Calculated properties

Bi3 Br2 I1 Sr6 (space group C2/m, no. 12) / r2SCAN (remark: without LO-TO splitting) / top zone-centre optical mode: 135 cm-1
TiPtS2Se2 (space group Cm) / rev-vdW-DF2 (remark: without LO-TO splitting) / top zone-centre optical mode: 402 cm-1